First-principles data

Q: What does PET-OMat-S (machine-learned potential) give for Sb4CuNiC2S4 (space group Cm, no. 8)?
A: The Debye temperature ΘD from the average sound velocity is 232.4 K.

Q: What does r2SCAN+D3(BJ) give for W2Mo2S2Te5Se (space group Cm)?
A: The atomic volume is 23.5 Å³/atom.

Q: What does DFT-PBEsol give for the La_In^0 defect (12-fold site) in LaFeIn5 (space group P4/mmm, no. 123) (supercell size: 28 atoms) (remark: not the ground state)?
A: The electronic density of states near the Fermi level (within about 0.4 eV) is 0.767 states/eV per atom, the DOS spin polarization near EF is -37.62 %, the total spin moment per cell is 6.349 Bohr magnetons and the maximum spin magnetic moment on a single atom is 1.847 Bohr magnetons.

Task: estimate the DFT (r2SCAN) result for the (100) surface plane of BaCoTe2O8 (space group C2/m, no. 12) (4.2 Å thick film).
Answer: total magnetic moment per atom 0.08 μB per atom

Q: What does DFT-PBEsol give for Sr substituting for Ba (4-fold site) in Ba3YSb3 (space group C2/c) (1 in 12)?
A: The substitutional energy is 0.09 eV.

Q: What does DFT (r2SCAN) give for the (10-10) surface plane of Sc3FeGa3Sn2 (space group P-62m, no. 189) (12.0 Å thick film)?
A: The vacuum work function is 3.68 eV.

Task: estimate the MACE-MPA-0 (machine-learned potential) result for VMo4 (space group C2/m, no. 12).
Answer: G_Hill 102.6 GPa, VRH Young's modulus 275.9 GPa, VRH Poisson's ratio 0.345, polycrystalline longitudinal sound velocity 6.776 km s⁻¹, transverse acoustic velocity vT in polycrystalline form 3.297 km s⁻¹ and Debye temperature ΘD from the average sound velocity 444.3 K

Q: What does r2SCAN+SOC give for the W_Ti defect in TiIrSi (space group Pnma, no. 62) (sublattice concentration 1/8)?
A: The electronic density of states near the Fermi level (within about 0.4 eV) is 0.544 states/eV per atom.

Task: estimate the PET-MAD-S 1.6 (machine-learned potential) result for the (010) surface plane of Sc3PTe (space group P2_1/m, no. 11) (5.8 Å thick film).
Answer: γ_surf 1.30 J m-2

Task: estimate the DFT (LDA) result for a 2D slab of ThOI2 (space group R3m, no. 160) (2L).
Answer: ionization potential (IP) 5.94 eV

Task: estimate the hybrid DFT (HSE06) result for the (100) surface plane of CoPdSi (space group P4/nmm, no. 129) (7.0 Å thick film).
Answer: vacuum work function 4.78 eV

Q: What does BEEF-vdW give for the (010) surface plane of Sc6IrCo5 (space group Cmmm, no. 65) (19.7 Å thick film) (remark: doubtful)?
A: The DOS spin polarization near EF is -9.61 %.

Task: estimate the AM05 result for the (110) surface plane of Sr2AgGa (space group P4/mmm, no. 123) (13.5 Å thick film) (remark: doubtful).
Answer: electronic density of states near the Fermi level (within about 0.2 eV) 0.779 states/eV per atom

Task: estimate the hybrid DFT (HSE06) result for the Zn_Ni defect in Zr4NiGa (space group I422, no. 97) (sublattice concentration 1/4).
Answer: electronic density of states near the Fermi level (within about 0.4 eV) 0.825 states/eV per atom

Task: estimate the DFT-PBEsol result for the Li_Zn defect in MnZnSnSe4 (space group Imma, no. 74) (sublattice concentration 1/4).
Answer: electronic density of states near the Fermi level (within about 0.4 eV) 0.415 states/eV per atom, DOS spin polarization near EF 15.12 %, total spin moment per cell 13.01 Bohr magnetons and maximum spin magnetic moment on a single atom 3.399 Bohr magnetons

Q: What does DFT-PBEsol give for a neutral C-on-B antisite in CaPt2B2C (space group I4/mmm) (30-atom cell, from the pure elements)?
A: The defect formation energy is 2.04 eV.

Q: What does mBEEF give for BaV3O8 (space group P21/m)?
A: The maximum spin magnetic moment on a single atom is 0.972 Bohr magnetons.

Task: estimate the hybrid DFT (HSE06) result for Ba2Sn2S3O3 (space group Fmmm, no. 69) (remark: doubtful: it includes the strain energy of another functional's geometry).
Answer: formation enthalpy -1.51 eV atom⁻¹

Q: What does DFT (r2SCAN) give for Sr4Ni4Sn2Si5Ge (space group Cm)?
A: The average distance from Si to its 3 nearest neighbors is 2.422 Å and the average distance from Ge to its 3 nearest neighbors is 2.464 Å.

Q: What does hybrid DFT (HSE06) give for Mg2La4HgSn (space group Pmmm)?
A: The bulk modulus K is 44 GPa.

Task: estimate the r2SCAN+D3(BJ)-ATM result for the Bi_Hf defect (site 4 of 4) in Hf4TaSe5Te5 (space group P3m1, no. 156) (sublattice concentration 1/12).
Answer: electronic density of states near the Fermi level (within about 0.4 eV) 0.279 states/eV per atom

Q: What does r2SCAN+D3(BJ) give for As3Se2 (space group R-3m, no. 166)?
A: The electronic density of states near the Fermi level (within about 0.4 eV) is 0.402 states/eV per atom.

Task: estimate the DFT (r2SCAN) result for the (110) surface plane of Rb2AgRhCl6 (space group Fm-3m, no. 225) (7.0 Å thick film).
Answer: avg. NN distance rNN 2.587 Å, film thickness t from the outermost nuclear positions 6.734 Å and shortest nearest-neighbor distance 2.307 Å

Q: What does hybrid DFT (HSE06) give for a (010) film of IrRh2In3 (about 13 Å thick ({110} on the underlying cubic axes))?
A: The electronic density of states near the Fermi level (within about 0.2 eV) is 0.382 states/eV per atom.